r2SCAN+rVV10 with HSE06 band edges predicts that the La2SiO5(010)/rhombohedral MoS2(0001) heterojunction has a valence band offset ΔEv (positive if lower in MoS2) of -1.33 eV and a conduction band offset ΔEc (positive if lower in MoS2) of 3.50 eV.
r2SCAN+rVV10 with HSE06 band edges gives the Ba3Nb2O8(01-12)/tetragonal BaTiO3(100) heterojunction a valence band offset ΔEv (positive if lower in BaTiO3) of -0.629 eV and a conduction band offset ΔEc (positive if lower in BaTiO3) of 2.28 eV.
r2SCAN+rVV10 with HSE06 band edges gives the PbTe(111)/BaSiO3(001) heterojunction a valence band offset ΔEv (positive if lower in BaSiO3) of 2.87 eV and a conduction band offset ΔEc (positive if lower in BaSiO3) of -3.21 eV.
r2SCAN+rVV10 gives NiF2(101) on a CaMgC2O6(10-11) substrate a work of separation of 0.871 J/m2, a minimum distance across the interface d_min of 2.07 angstrom and an interface dipole potential step ΔV of 1.43 eV.
r2SCAN+rVV10 gives V(110) on LiF(001) (rock salt structure) (remark: this method failed a lab check: a work of adhesion's change between two substrates) a work of separation of 0.330 J/m2, a work of adhesion (limited to the metal's work of cohesion) of 0.329 J/m2 and a wetting angle of 153 °.
r2SCAN+rVV10 with HSE06 band edges gives Pm-3m YPt3(100) on R-3m AgInO2(01-12) (remark: this method failed a lab check: a barrier's change between two metals on one substrate) a ΦBn of -0.0748 eV and a ΦBp of 1.69 eV.
r2SCAN+rVV10 predicts that P-3m1 TiSe2(0001) on Cc Cu2GeS3(010) has a minimum distance across the interface d_min of 2.88 angstrom and an interface dipole potential step ΔV of 0.520 eV.
r2SCAN+rVV10 with HSE06 band edges gives Mg(OH)2 on arsenene (remark: this method failed a lab check: barrier for holes) a valence band offset ΔEv (positive if lower in Mg(OH)2) of 0.0221 eV.
r2SCAN+rVV10 with HSE06 band edges gives the Ca3WO6(010)/GaAs(110) heterojunction a valence band offset ΔEv (positive if lower in GaAs) of -3.60 eV and a conduction band offset ΔEc (positive if lower in GaAs) of -0.283 eV.
r2SCAN+rVV10 gives cubic ZnS(111)A on an YOF(01-12) substrate, fit 3 a work of separation of 1.08 J/m2, a minimum distance across the interface d_min of 2.02 angstrom and an interface dipole potential step ΔV of 0.720 eV.
r2SCAN+rVV10 gives an Al3Sc(111)/Ga-terminated 211 MAX-structured Ti2GaC(0001) stack a work of separation of 2.43 J/m2, a work of adhesion (limited to the metal's work of cohesion) of 2.43 J/m2, a wetting angle of 51.8 ° and an interfacial separation of 2.29 angstrom.
HSE06+SOC predicts that the In0.0625Al0.0625Ga0.875Sb/Ga0.5625Al0.4375Sb heterojunction on GaSb(001) has a conduction band offset ΔEc (positive if lower in In0.0625Al0.0625Ga0.875Sb) of 0.352 eV, a valence band offset ΔEv (positive if lower in Ga0.5625Al0.4375Sb) of 0.185 eV, a calculated band gap of In0.0625Al0.0625Ga0.875Sb of 0.583 eV and a calculated band gap of Ga0.5625Al0.4375Sb of 1.12 eV.
r2SCAN+rVV10 gives Pm-3m Ni3Ge(110) on Pm-3m CsPbF3(110) a minimum distance across the interface d_min of 1.90 angstrom and an interface dipole potential step ΔV of 1.45 eV.
r2SCAN+rVV10 with HSE06 band edges predicts that Im-3m Mo(100) on I-43d Bi4Si3O12(100) (remark: this method failed a lab check: a barrier's change between two metals on one substrate) has a ΦBn of 1.98 eV and a ΦBp of 2.86 eV.
r2SCAN+rVV10 with HSE06 band edges gives the BaH2(001)/AlSb(110) heterojunction a valence band offset ΔEv (positive if lower in AlSb) of -1.63 eV and a conduction band offset ΔEc (positive if lower in AlSb) of 0.697 eV.
r2SCAN+rVV10 with HSE06 band edges predicts that Im-3 IrAs3(110) on Pbcn CaB2O4(001) has a valence band offset ΔEv (positive if lower in CaB2O4) of 4.38 eV and a conduction band offset ΔEc (positive if lower in CaB2O4) of -2.11 eV.
r2SCAN meta-GGA predicts that rhombohedral TiNb2C2(0001) (space group R-3m) has a surface energy γ of 2.68 J/m2.
r2SCAN+rVV10 gives ScSb(100) on an AgCoO2(10-10) substrate (remark: this method failed a lab check: work of separation) a work of separation of 1.68 J/m2.
r2SCAN+rVV10 predicts that Na(100) on a Ti3AlC(100) substrate has a work of separation of 1.04 J/m2, a minimum distance across the interface d_min of 2.47 angstrom and a contact potential difference of -1.72 eV.
r2SCAN+rVV10 predicts that R-3m RbNdO2(0001) on Pmn21 Cu2CdSiSe4(110) has a work of separation of 0.189 J/m2, a minimum distance across the interface d_min of 3.48 angstrom and an interface dipole potential step ΔV of -1.64 eV.
r2SCAN+rVV10 with HSE06 band edges predicts that the BaMg2As2(0001)/LaBr3(10-10) heterojunction has a valence band offset ΔEv (positive if lower in LaBr3) of 2.82 eV and a conduction band offset ΔEc (positive if lower in LaBr3) of -0.0147 eV.
r2SCAN+rVV10 with HSE06 band edges gives the PbF2(110)/Sr3GeO(100) heterojunction a valence band offset ΔEv (positive if lower in Sr3GeO) of -4.52 eV and a conduction band offset ΔEc (positive if lower in Sr3GeO) of 0.251 eV.
r2SCAN+rVV10 with HSE06 band edges gives the SiGe(110)/CaMg2Sb2(0001) heterojunction a valence band offset ΔEv (positive if lower in CaMg2Sb2) of 0.227 eV and a conduction band offset ΔEc (positive if lower in CaMg2Sb2) of 0.0605 eV.
HSE06+SOC gives the Ge/Ge0.625Si0.375 heterojunction on Si0.9375Ge0.0625(001) a conduction band offset ΔEc (positive if lower in Ge) of -0.168 eV, a valence band offset ΔEv (positive if lower in Ge0.625Si0.375) of 0.404 eV, a calculated band gap of Ge of 0.486 eV and a calculated band gap of Ge0.625Si0.375 of 0.722 eV.
r2SCAN+rVV10 with HSE06 band edges predicts that the Cs2PtC2(10-10)/Si(111) heterojunction, fit 4 has a valence band offset ΔEv (positive if lower in Si) of 0.235 eV and a conduction band offset ΔEc (positive if lower in Si) of 0.634 eV.
r2SCAN+rVV10 with HSE06 band edges predicts that the AlInP2(100) [zincblende (110)]/BaZnF4(010) heterojunction has a valence band offset ΔEv (positive if lower in BaZnF4) of 4.19 eV and a conduction band offset ΔEc (positive if lower in BaZnF4) of -0.788 eV.
r2SCAN+rVV10 with HSE06 band edges gives the CuAlS2(101)/In2Ge2O7(010) heterojunction a valence band offset ΔEv (positive if lower in In2Ge2O7) of 2.08 eV and a conduction band offset ΔEc (positive if lower in In2Ge2O7) of 1.34 eV.
r2SCAN+rVV10 predicts that F-43m BeTe(110) on C2/c Ba2ZnO3(001), fit 2 has a work of separation of 1.51 J/m2, a minimum distance across the interface d_min of 1.47 angstrom and an interface dipole potential step ΔV of 2.32 eV.
r2SCAN+rVV10 with HSE06 band edges predicts that the Nb3Te(100)/Ba3TiS5(001) interface (remark: this method failed a lab check: a barrier's change between two metals on one substrate) has a ΦBn of 0.248 eV and a ΦBp of 1.96 eV.
r2SCAN+rVV10 predicts that PtTe2(0001) on an AgAlSe2(101) substrate (remark: this method failed a lab check: work of separation) has a work of separation of 0.340 J/m2.
r2SCAN+rVV10 gives ThOTe(001) on a Cu2O(110) substrate a minimum distance across the interface d_min of 2.42 angstrom.
r2SCAN+rVV10 gives a Sb(0001)/TaN-terminated TaN(11−21) (ε-TaN type) stack a work of separation of 1.38 J/m2, a work of adhesion (limited to the metal's work of cohesion) of 0.601 J/m2, a wetting angle of 0 ° and an interfacial separation of 2.39 angstrom.